Calculated properties

crystal & space group & system & theory & remark & result \\
\hline
ScZrSnN & P63mc & - & MS2 & - & electronic density of states near the Fermi level (within about 0.2 eV) 0.387 states/eV per atom \\
TiSiC2 & P-4m2 & +1% uniaxial strain along [001] & GW (G0W0@PBEsol) & - & theoretical Eg^dir 0.760 eV \\
In2Ga2SbAs3 & Cm & - & HSEsol+SOC & - & theoretical bandgap 0.31 eV \\
Sc4N2O3 & C2/m & - & r²SCAN+D3(BJ)-ATM & doubtful: it includes the strain energy of another functional's geometry & formation energy from the elements -2.96 eV per atom \\
Mg3CdO4 & Pmm2 & - & TASK & - & hole effective mass mh* harmonically averaged over directions 1.008 m₀ \\
TiFe2In & Fm-3m & - & DFT-PBEsol & - & average volume per atom 13.4 Å³/atom \\
Mo2Co & I4/mcm & - & DFT-PBEsol & - & second-order elastic constant C33 472.2 GPa; second-order elastic constant C44 135.6 GPa; Poisson's ratio (Hill) 0.315; longitudinal wave velocity of the polycrystalline aggregate 6.609 km s⁻¹; vt (polycrystal) 3.432 km s⁻¹; elastic Debye temperature θD 478.9 K \\
LaScIn4 & P6/mmm & - & DFT-PBEsol & - & lowest ω_opt(Γ) (< 0 if imaginary) 26.39 1/cm; phonon-limited basal-plane resistivity at room temperature 50.10 μΩ·cm; phonon-limited electrical resistivity ρc at room temperature 66.46 μΩ·cm; electron-phonon interaction constant lambda 0.439; electron MFP at room temperature 5.112 nm \\
WH & P63/mmc & (0001)-plane biaxial strain: -3% & LAK & - & electronic density of states near the Fermi level (within about 0.2 eV) 0.359 states/eV per atom; mean magnitude of the group velocity on the Fermi surface 5.043 10⁵ m/s; energy difference ΔE with respect to the unstrained lattice 30.88 meV per atom; average in-plane normal stress (+ tensile, − compressive) -18.23 GPa \\
Pb4CdSTe4 & R-3m & at 2 GPa & DFT-r2SCAN & without LO-TO splitting & highest-frequency Γ mode without LO–TO splitting 198 1/cm \\
Sc2InAlN4 & P3m1 & - & WC & - & formation energy from the elements -1.42 eV per atom \\
VWTiRu & F-43m & - & DFT-r2SCAN & - & second-order elastic constant C44 61.55 GPa; Poisson's ratio (Hill) 0.357; longitudinal wave velocity of the polycrystalline aggregate 5.582 km s⁻¹; vt (polycrystal) 2.633 km s⁻¹; elastic Debye temperature θD 361.6 K \\
RbCdCl3 & P63/mmc & (10-10)-plane biaxial strain: +1.5% & DFT-HSE06 & - & lowest ω_opt(Γ) (< 0 if imaginary) -28.99 1/cm \\
Cu3Zn & I4/mmm & - & DFT-HSE06 & - & electronic density of states near the Fermi level (within about 0.2 eV) 0.227 states/eV per atom; mean magnitude of the group velocity on the Fermi surface 14.77 10⁵ m/s \\
Nb2Ru & P-3m1 & under an applied pressure of 6 GPa & DFT-HSE06 & - & average volume per atom 15.7 Å³/atom \\
K4NaAg3O4 & I-42m & - & MACE-MPA-0 (machine-learned potential) & - & average volume per atom 18.0 Å³/atom \\